Relaxed structures from a DFT study of interstitial O near the interface of HfO2 on Si(001)

They can include metastable forms and reference structures, such as a clean host or a free molecule. Learned potentials proposed many of the starting structures, and made any amorphous part.

A periodic cell (H4Hf39O91Si104, charge -2), relaxed in HSE06:
238
Lattice="10.8885 0 0 0 10.8885 0 -0.3885 -0.5417 31.6355" pbc="T T T"
O 1.44 9.446 0.216
Si 7.741 3.225 0.384
O 1.239 4.163 0.377
Si 7.666 8.4 0.396
Si 0.21 10.51 0.427
Si 5.426 10.761 0.434
Si 2.453 3.09 0.604
Si 5.961 4.959 0.623
Si 0.06 5.263 0.683
Si 2.497 8.309 0.733
Si 1.26 1.353 1.722
Si 6.731 1.451 1.689
Si 9.38 9.489 1.7
Si 4.102 4.133 1.896
Si 9.355 4.101 1.945
Si 6.723 6.797 1.874
Si 4.012 9.584 1.931
Si 1.243 6.811 1.969
Si 8.07 0.039 3.066
Si 2.599 0.066 3.202
Si 5.361 2.676 3.202
Si 10.773 2.68 3.156
Si 2.685 5.467 3.242
Si 5.347 8.153 3.226
Si 10.693 8.177 3.202
Si 8.098 5.516 3.297
Si 9.408 1.343 4.522
Si 1.275 4.055 4.516
Si 1.207 9.555 4.525
Si 6.737 9.559 4.5
Si 3.978 1.373 4.584
Si 6.688 4.093 4.557
Si 3.972 6.835 4.617
Si 9.432 6.842 4.651
Si 5.346 -0.016 5.892
Si 10.743 -0.001 5.913
Si 2.612 2.733 5.926
Si 8.051 2.712 5.892
Si 5.322 5.436 5.938
Si 10.814 5.425 5.906
Si 2.565 8.189 5.911
Si 8.046 8.214 5.934
Si 9.419 4.074 7.245
Si 1.227 1.365 7.255
Si 6.684 1.355 7.272
Si 3.954 4.087 7.309
Si 1.243 6.798 7.295
Si 6.684 6.825 7.265
Si 3.958 9.528 7.25
Si 9.398 9.542 7.311
Si 2.589 -0.003 8.594
Si 5.315 2.704 8.644
Si 10.759 2.72 8.62
Si 8.055 5.447 8.587
Si 5.293 8.154 8.62
Si 10.746 8.15 8.648
Si 8.023 -0.001 8.664
Si 2.591 5.439 8.674
Si 3.917 1.339 9.988
Si 9.399 1.374 9.992
Si 1.209 4.062 10.017
Si 6.694 4.103 9.954
Si 3.966 6.799 10.018
Si 9.383 6.773 10.003
Si 1.245 9.524 9.966
Si 6.629 9.509 10.002
Si -0.111 0.003 11.317
Si 8.043 2.764 11.322
Si 7.964 8.098 11.339
Si 2.582 8.165 11.343
Si 5.246 -0.026 11.36
Si 2.562 2.684 11.373
Si 5.328 5.409 11.355
Si 10.739 5.42 11.385
Si 6.602 1.438 12.6
Si 9.369 9.503 12.566
Si 3.951 4.042 12.698
Si 1.254 6.783 12.7
Si 1.207 1.332 12.773
Si 9.377 4.07 12.775
Si 6.64 6.739 12.786
Si 3.895 9.495 12.767
Si 7.991 0.044 13.788
Si 10.692 8.148 13.94
Si -0.126 2.728 14.145
Si 5.279 2.698 14.102
Si 2.645 5.415 14.063
Si 5.223 8.086 14.116
Si 2.545 -0.032 14.169
Si 8.002 5.374 14.187
Si 6.677 9.597 15.134
Si 9.243 1.316 15.281
Si 9.467 6.772 15.399
Si 1.115 9.418 15.411
Si 3.961 1.308 15.526
Si 1.303 4.099 15.483
Si 6.588 4.028 15.58
Si 3.917 6.719 15.599
Si 8.095 8.341 16.422
Si 1.979 7.607 16.626
Si 10.316 10.592 16.552
Si 5.531 -0.016 16.728
Si 0.325 5.856 16.715
Si 7.672 2.29 16.751
Si 2.885 2.949 16.85
Si 5.116 5.197 17.076
O 9.169 9.475 17.177
O 6.622 1.111 17.274
O 6.955 7.659 17.308
O 3.996 4.016 17.486
H 8.366 2.824 17.945
O 4.971 9.905 17.935
O 10.573 0.404 18.01
H 2.197 8.037 18.023
O 2.284 2.282 18.203
O -0.039 5.401 18.216
O 5.689 5.752 18.497
Hf 5.951 7.983 19.039
Hf 9.216 10.21 19.306
O 7.707 8.955 19.394
Hf 0.991 1.389 19.466
O 1.654 10.285 19.533
O 3.883 7.88 19.574
Hf 3.654 9.99 19.719
O 10.558 2.82 19.775
O 8.066 0.869 19.865
O 4.323 1.049 19.929
O 8.566 6.114 19.861
Hf 10.101 4.834 19.987
O 5.959 2.998 20.064
Hf 3.938 3.151 20.318
O 10.084 8.733 20.325
O 2.467 4.541 20.522
Hf 6.821 4.928 20.482
O 5.477 9.698 20.597
O 8.501 3.749 20.679
O 6.503 7.093 20.716
O 10.471 0.362 20.751
Hf 6.237 0.837 20.774
O 2.08 1.967 21.071
O 4.798 5.037 21.085
Hf 3.31 6.605 21.17
Hf 8.351 7.84 21.188
Hf 9.201 1.968 21.398
Hf 0.83 9.564 21.499
O 0.32 5.267 21.567
O 1.501 7.632 21.6
O 2.928 10.052 21.63
O 7.593 9.881 21.881
O 7.295 1.869 22.177
O 4.023 2.859 22.311
Hf 1.626 3.819 22.341
O 4.414 7.656 22.324
O 9.124 6.366 22.429
O 6.891 4.963 22.497
O 5.186 0.43 22.64
O -0.248 2.814 22.559
Hf 3.119 0.83 22.798
Hf 5.675 9.106 22.793
O 10.19 8.742 22.884
O 3.005 5.441 22.962
Hf 0.137 6.748 23.054
O 1.077 -0.188 23.214
O 7.4 7.958 23.232
O 9.264 0.721 23.343
Hf 5.009 4.54 23.272
O 1.991 2.266 23.713
Hf 8.598 9.749 23.745
Hf 7.837 6.003 24.046
Hf 0.166 1.489 24.128
Hf 6.663 1.462 24.066
O 0.829 5.027 24.116
O 6.078 3.28 24.354
O 1.599 7.707 24.377
O 6.649 10.326 24.417
O 3.235 -0.269 24.528
O 5.717 6.009 24.511
O 4.927 8.618 24.759
O 9.897 6.624 24.861
Hf 2.567 5.954 25.007
O 3.661 4.228 25.1
O 8.531 4.399 25.21
Hf 1.601 9.531 25.343
O 5.016 1.379 25.573
O 0.161 2.838 25.616
O 7.942 1.461 25.66
O 8.84 9.581 25.709
O 0.66 0.368 25.792
O 7.608 7.049 25.829
Hf 10.448 4.796 25.933
Hf 4.71 10.295 25.941
Hf 5.629 7.271 26.098
Hf 4.229 2.981 26.519
O 3.63 6.857 26.465
O 1.386 5.641 26.632
Hf 9.371 7.665 26.639
Hf 7.696 3.208 26.716
O 5.872 4.103 26.843
O 0.295 8.678 26.764
O 3.002 9.464 26.803
O 6.184 9.176 27.045
Hf 7.989 -0.224 27.304
Hf 0.4 1.784 27.406
O 2.369 2.639 27.372
O 9.607 3.237 27.451
O 9.791 5.927 27.483
O 4.431 0.258 27.942
O 9.78 0.421 27.895
O 7.055 1.592 27.918
O 6.088 6.692 28.098
Hf 2.336 6.595 28.186
O 8.851 8.855 28.233
O 3.702 5.041 28.288
O 1.395 0.158 28.568
O 4.67 2.839 28.726
O 7.623 4.2 28.697
Hf -0.091 9.657 28.717
Hf 5.695 4.835 28.811
Hf 3.103 9.897 28.858
O 1.619 8.424 29.017
O 0.444 2.904 29.164
Hf 2.435 3.572 29.216
O 4.34 8.358 29.228
Hf 6.334 8.424 29.185
O 6.916 10.372 29.19
Hf 5.675 1.128 29.276
Hf 9.444 3.819 29.511
O 1.595 5.367 29.484
O 7.484 7.357 30.513
O 4.412 -0.113 30.637
O 10.224 10.205 30.553
O 5.235 4.912 30.746
O 2.762 2.381 30.794
O 8.496 2.634 30.794
H 6.196 2.199 30.872
O 9.895 5.153 30.907
H 2.777 7.104 31.225
O 6.102 9.013 31.616

A periodic cell (H4Hf39O91Si104, charge +1, net moment 1 μB), relaxed in HSE06:
238
Lattice="10.8885 0 0 0 10.8885 0 -0.3885 -0.5417 31.6355" pbc="T T T"
O 1.298 9.348 0.208
O 1.138 4.148 0.283
Si 7.626 8.453 0.385
Si 0.143 10.494 0.389
Si 5.324 10.732 0.417
Si 2.354 3.085 0.522
Si 10.836 5.212 0.619
Si 7.565 2.886 0.721
Si 2.363 8.222 0.717
Si 5.544 5.265 0.776
H 6.582 4.086 1.191
Si 1.203 1.329 1.671
Si 9.306 9.513 1.703
Si 6.461 1.273 1.939
Si 9.286 4.028 1.882
Si 6.667 6.914 1.924
Si 3.894 9.527 1.878
Si 3.861 4.118 1.961
Si 1.089 6.753 1.971
Si 10.694 2.618 3.135
Si 2.514 0.036 3.168
Si 7.985 -0.036 3.161
Si 7.991 5.463 3.245
Si 10.587 8.167 3.196
Si 5.174 2.697 3.292
Si 2.512 5.467 3.306
Si 5.234 8.184 3.265
Si 9.325 1.324 4.54
Si 1.137 4.02 4.542
Si 1.122 9.537 4.508
Si 3.829 1.337 4.62
Si 6.59 4.086 4.567
Si 3.872 6.825 4.625
Si 9.328 6.801 4.618
Si 6.633 9.527 4.572
Si 5.251 -0.012 5.922
Si 10.668 -0.025 5.915
Si 7.968 2.706 5.896
Si 5.231 5.434 5.946
Si 10.703 5.412 5.916
Si 2.478 8.189 5.915
Si 7.953 8.156 5.946
Si 2.483 2.705 5.953
Si 1.128 1.337 7.28
Si 6.607 1.351 7.278
Si 3.865 4.066 7.296
Si 9.328 4.064 7.257
Si 1.16 6.785 7.284
Si 6.597 6.798 7.287
Si 3.873 9.517 7.261
Si 9.32 9.508 7.295
Si 2.516 -0.013 8.611
Si 5.241 2.703 8.646
Si 10.676 2.711 8.631
Si 7.977 5.433 8.608
Si 5.219 8.15 8.627
Si 10.678 8.139 8.648
Si 7.957 -0.017 8.654
Si 2.518 5.431 8.665
Si 3.857 1.333 9.985
Si 9.332 1.357 9.987
Si 1.148 4.052 10.008
Si 6.624 4.09 9.959
Si 3.9 6.786 10.008
Si 9.323 6.764 10.001
Si 1.18 9.508 9.967
Si 6.571 9.5 9.994
Si 10.725 0 11.317
Si 7.989 2.756 11.324
Si 7.913 8.099 11.341
Si 2.531 8.157 11.342
Si 5.198 -0.028 11.36
Si 2.512 2.683 11.374
Si 5.272 5.41 11.356
Si 10.69 5.417 11.385
Si 6.558 1.43 12.592
Si 9.331 9.494 12.558
Si 3.911 4.037 12.688
Si 1.218 6.77 12.691
Si 1.165 1.327 12.762
Si 9.337 4.064 12.763
Si 6.598 6.735 12.776
Si 3.854 9.489 12.752
Si 7.968 0.049 13.799
Si 10.667 8.15 13.937
Si -0.157 2.729 14.139
Si 5.257 2.705 14.102
Si 2.622 5.418 14.07
Si 5.188 8.087 14.116
Si 2.516 -0.033 14.161
Si 7.967 5.376 14.182
Si 6.645 9.599 15.111
Si 9.223 1.327 15.283
Si 9.445 6.768 15.375
Si 1.099 9.416 15.399
Si 3.946 1.307 15.493
Si 1.279 4.094 15.462
Si 6.571 4.031 15.573
Si 3.899 6.722 15.601
Si 8.087 8.356 16.427
Si 10.313 10.602 16.543
Si 1.969 7.62 16.63
Si 5.527 -0.008 16.731
Si 0.319 5.866 16.703
Si 7.66 2.304 16.761
Si 2.885 2.956 16.842
Si 5.115 5.206 17.079
O 9.158 9.489 17.156
O 6.609 1.119 17.264
O 6.946 7.667 17.294
O 3.995 4.02 17.471
O 4.972 9.908 17.92
O 10.595 0.397 18.001
H 8.35 2.839 17.956
H 2.182 8.046 18.029
O 2.305 2.262 18.178
O -0.025 5.396 18.195
O 5.701 5.752 18.495
Hf 5.98 7.977 19.054
Hf 9.251 10.211 19.304
O 7.749 8.944 19.382
Hf 1.026 1.386 19.459
O 1.693 10.283 19.521
O 3.919 7.877 19.566
Hf 3.694 9.992 19.706
O 10.599 2.822 19.767
O 8.598 6.115 19.836
O 8.11 0.874 19.865
O 4.38 1.044 19.934
O 6.019 3.004 20.025
Hf 10.136 4.834 19.971
Hf 4.01 3.146 20.299
O 10.135 8.726 20.297
O 2.537 4.538 20.501
Hf 6.866 4.919 20.474
O 5.522 9.684 20.579
O 8.546 3.755 20.677
O 6.544 7.084 20.724
O 10.515 0.36 20.753
Hf 6.286 0.825 20.783
O 2.142 1.973 21.045
O 4.859 5.03 21.089
Hf 3.372 6.596 21.152
Hf 8.405 7.828 21.156
Hf 9.238 1.977 21.385
O 0.381 5.273 21.528
Hf 0.884 9.564 21.469
O 1.558 7.633 21.575
O 2.972 10.056 21.616
O 7.637 9.891 21.863
O 7.332 1.894 22.183
O 4.129 2.83 22.29
Hf 1.677 3.808 22.289
O 4.451 7.664 22.323
O 9.177 6.352 22.4
O -0.192 2.815 22.54
O 6.946 4.921 22.508
O 5.262 0.402 22.636
Hf 3.212 0.828 22.767
O 10.233 8.737 22.841
Hf 5.723 9.097 22.786
O 3.082 5.414 22.943
Hf 0.197 6.766 22.997
O 1.131 -0.234 23.232
O 7.459 7.962 23.22
O 9.302 0.738 23.331
Hf 5.067 4.511 23.269
O 2.064 2.254 23.66
Hf 8.654 9.756 23.696
O 0.903 5.038 24.047
Hf 7.882 6.013 24.011
Hf 0.242 1.471 24.079
Hf 6.781 1.478 24.095
O 1.673 7.715 24.347
O 6.735 10.344 24.431
O 3.329 -0.281 24.499
O 6.089 3.27 24.46
O 5.773 6.004 24.501
O 9.972 6.653 24.824
O 5.011 8.593 24.766
Hf 2.657 5.976 24.957
O 3.727 4.231 25.11
O 8.602 4.43 25.188
Hf 1.691 9.56 25.278
O 5.123 1.33 25.537
O 0.287 2.854 25.529
O 8.069 1.518 25.684
O 8.928 9.602 25.678
O 0.755 0.389 25.777
Hf 10.56 4.797 25.758
O 7.69 7.038 25.833
Hf 4.799 10.277 25.933
Hf 5.712 7.243 26.104
Hf 4.416 2.966 26.444
O 1.449 5.656 26.543
O 3.695 6.826 26.491
Hf 9.449 7.764 26.56
O 0.392 8.694 26.746
Hf 7.819 3.295 26.78
O 3.076 9.478 26.788
O 5.961 4.202 26.909
O 6.269 9.167 27.033
Hf 8.062 -0.14 27.267
Hf 0.506 1.822 27.349
O 2.524 2.703 27.331
O 9.794 3.377 27.331
O 9.931 5.98 27.488
O 9.857 0.487 27.848
O 4.538 0.317 27.927
O 7.094 1.678 27.876
Hf 2.363 6.683 28.121
O 6.149 6.709 28.124
O 8.947 8.892 28.193
O 1.464 0.226 28.543
O 4.742 2.958 28.727
O 7.859 4.324 28.701
O 3.701 5.31 28.717
Hf -0.018 9.713 28.677
Hf 3.191 9.988 28.812
Hf 5.895 4.855 28.885
Hf 10.099 4.617 28.991
O 1.691 8.475 29.014
O 6.996 -0.449 29.14
O 0.55 2.985 29.07
Hf 2.528 3.635 29.136
Hf 6.394 8.491 29.131
O 1.222 5.371 29.168
O 4.43 8.475 29.244
Hf 5.798 1.223 29.322
O 7.477 7.399 30.519
O 10.227 10.243 30.509
O 4.427 -0.011 30.647
O 6.862 2.152 30.811
O 2.764 2.476 30.759
O 5.352 4.837 30.847
O 9.763 5.142 30.887
H 2.636 6.995 31.209
O 6.093 9.082 31.628

A periodic cell (H4Hf39O91Si104, charge -1, net moment 1 μB), relaxed in HSE06:
238
Lattice="10.8885 0 0 0 10.8885 0 -0.3885 -0.5417 31.6355" pbc="T T T"
O 6.668 9.674 0.073
Si 7.814 3.354 0.187
O 1.577 9.522 0.181
O 1.366 4.3 0.299
Si 7.785 8.464 0.41
Si 0.302 10.528 0.416
Si 5.654 0.008 0.562
Si 2.503 3.138 0.586
Si 6.069 5.065 0.655
Si 0.175 5.383 0.659
Si 2.625 8.382 0.718
Si 1.327 1.399 1.708
Si 9.512 9.506 1.727
Si 6.985 1.566 1.75
Si 4.203 4.148 1.867
Si 6.834 6.88 1.904
Si 4.144 9.658 1.929
Si 9.531 4.216 2.006
Si 1.378 6.882 1.992
Si 8.23 0.075 3.104
Si 2.689 0.11 3.189
Si -0.027 2.693 3.182
Si 5.494 2.731 3.2
Si 2.804 5.497 3.236
Si 10.81 8.209 3.234
Si 8.164 5.562 3.322
Si 5.43 8.208 3.25
Si 1.374 4.1 4.516
Si 1.311 9.603 4.542
Si 6.837 9.605 4.51
Si 4.087 1.407 4.565
Si 9.516 1.373 4.578
Si 6.771 4.136 4.592
Si 4.068 6.868 4.631
Si 9.537 6.87 4.666
Si -0.04 0.026 5.949
Si 5.429 0.014 5.897
Si 8.13 2.74 5.916
Si 2.707 2.757 5.917
Si 0.012 5.444 5.922
Si 2.649 8.215 5.92
Si 8.131 8.241 5.939
Si 5.405 5.476 5.966
Si 1.325 1.398 7.272
Si 6.754 1.38 7.287
Si 4.027 4.114 7.316
Si 9.499 4.098 7.261
Si 1.32 6.826 7.306
Si 6.768 6.86 7.284
Si 4.04 9.554 7.258
Si 9.478 9.564 7.323
Si 2.665 0.013 8.608
Si -0.057 2.736 8.632
Si 8.124 5.466 8.601
Si 5.361 8.176 8.633
Si 8.086 0.012 8.673
Si 5.375 2.722 8.655
Si 2.655 5.456 8.683
Si -0.078 8.164 8.661
Si 3.978 1.355 10.004
Si 9.46 1.389 9.997
Si 1.269 4.081 10.031
Si 6.752 4.12 9.962
Si 4.026 6.816 10.026
Si 9.444 6.789 10.019
Si 1.305 9.54 9.974
Si 6.688 9.527 10.017
Si -0.062 0.01 11.323
Si 8.09 2.768 11.328
Si 8.011 8.104 11.35
Si 5.293 -0.018 11.375
Si 2.61 2.691 11.384
Si -0.101 5.425 11.399
Si 5.374 5.415 11.362
Si 2.629 8.171 11.351
Si 6.641 1.447 12.612
Si 9.41 9.512 12.57
Si 3.995 4.049 12.708
Si 1.296 6.789 12.713
Si 1.247 1.338 12.781
Si 9.416 4.072 12.783
Si 6.678 6.743 12.794
Si 3.932 9.501 12.778
Si 8.018 0.039 13.794
Si -0.168 8.149 13.943
Si 5.306 2.695 14.117
Si 2.677 5.41 14.075
Si 5.248 8.079 14.122
Si 2.57 -0.034 14.181
Si -0.097 2.721 14.154
Si 8.027 5.365 14.192
Si 6.692 9.595 15.137
Si 9.262 1.311 15.286
Si 9.484 6.771 15.393
Si 1.134 9.416 15.42
Si 3.977 1.306 15.543
Si 1.325 4.094 15.493
Si 6.613 4.02 15.595
Si 3.941 6.715 15.612
Si 8.094 8.322 16.421
Si 1.994 7.6 16.628
Si 10.315 10.574 16.55
Si 5.539 -0.031 16.738
Si 0.335 5.853 16.707
Si 7.686 2.272 16.761
Si 2.892 2.941 16.875
Si 5.13 5.182 17.083
O 9.167 9.457 17.181
O 6.636 1.091 17.284
O 6.953 7.643 17.311
O 4.007 4.007 17.514
O 4.965 9.886 17.942
O 10.548 0.394 18.011
H 8.38 2.798 17.96
H 2.195 8.03 18.026
O 2.301 2.29 18.25
O -0.058 5.393 18.201
O 5.701 5.733 18.512
Hf 5.928 7.957 19.034
Hf 9.183 10.184 19.294
O 7.671 8.935 19.409
Hf 0.953 1.359 19.453
O 1.61 10.25 19.525
O 3.85 7.84 19.567
Hf 3.611 9.947 19.704
O 10.517 2.789 19.765
O 8.016 0.826 19.871
O 4.266 1.008 19.936
Hf 10.052 4.807 19.944
O 8.525 6.101 19.862
O 5.899 2.966 20.051
Hf 3.874 3.116 20.268
O 10.046 8.7 20.307
O 2.397 4.499 20.507
Hf 6.763 4.906 20.465
O 8.442 3.722 20.634
O 5.422 9.665 20.603
O 6.46 7.078 20.733
O 10.428 0.333 20.752
Hf 6.179 0.815 20.774
O 2.022 1.919 21.07
O 4.733 5.004 21.055
Hf 3.25 6.56 21.146
Hf 8.317 7.809 21.19
Hf 9.139 1.951 21.363
O 0.242 5.225 21.541
Hf 0.777 9.514 21.479
O 1.432 7.583 21.592
O 2.87 10.019 21.623
O 7.519 9.839 21.905
O 7.245 1.861 22.163
O 3.966 2.817 22.276
Hf 1.554 3.764 22.31
O 4.342 7.615 22.31
O 9.036 6.308 22.441
O 6.811 4.918 22.491
O 5.149 0.402 22.637
O 10.573 2.758 22.551
Hf 3.094 0.805 22.763
Hf 5.611 9.055 22.767
O 2.944 5.379 22.941
O 10.085 8.677 22.851
Hf 0.052 6.689 23.037
O 0.986 -0.307 23.249
Hf 4.939 4.475 23.247
O 7.324 7.919 23.263
O 9.153 0.685 23.378
O 1.926 2.198 23.684
Hf 8.526 9.689 23.749
Hf 7.731 5.961 24.045
Hf 0.101 1.418 24.102
Hf 6.677 1.437 24.069
O 0.746 4.965 24.065
O 5.997 3.223 24.351
O 1.521 7.644 24.357
O 3.174 -0.308 24.504
O 5.605 5.953 24.513
O 6.556 10.3 24.451
O 4.849 8.54 24.747
O 9.805 6.57 24.871
Hf 2.504 5.885 24.962
O 3.565 4.137 25.096
O 8.423 4.354 25.201
Hf 1.524 9.49 25.264
O 4.991 1.325 25.543
O 0.087 2.772 25.574
O 7.893 1.444 25.715
O 8.748 9.509 25.716
O 0.584 0.308 25.785
Hf 10.353 4.709 25.87
O 7.5 6.963 25.875
Hf 4.694 10.245 25.868
Hf 5.518 7.208 26.116
Hf 4.177 2.886 26.485
O 1.263 5.549 26.513
O 3.519 6.711 26.518
Hf 9.275 7.613 26.638
O 0.214 8.604 26.745
O 2.967 9.348 26.724
Hf 7.608 3.239 26.794
O 5.738 4.127 26.854
O 6.101 9.152 27.035
Hf 7.886 -0.191 27.263
Hf 0.294 1.733 27.391
O 2.288 2.62 27.366
O 9.577 3.26 27.403
O 9.71 5.848 27.551
O 4.311 0.283 27.902
O 9.69 0.369 27.881
O 6.953 1.646 27.928
Hf 2.057 6.47 28.131
O 5.918 6.726 28.149
O 8.755 8.803 28.236
O 1.307 0.087 28.515
O 4.553 2.895 28.708
O 7.599 4.309 28.661
O 3.476 5.191 28.729
Hf -0.204 9.612 28.695
Hf 2.985 9.792 28.672
Hf 5.616 4.851 28.831
O 1.544 8.315 28.968
O 6.862 -0.46 29.126
O 0.32 2.763 29.176
Hf 2.275 3.506 29.198
O 1.007 5.151 29.15
Hf 6.353 8.467 29.194
Hf 5.526 1.127 29.256
Hf 9.65 4.242 29.324
O 4.409 8.648 29.434
O 7.524 7.416 30.522
O 10.232 10.15 30.558
O 2.73 2.343 30.753
H 6.343 2.302 30.787
O 8.665 3.017 30.788
O 5.368 4.992 30.779
O 4.671 0.185 30.867
O 9.963 5.393 30.972
H 2.854 7.129 31.204
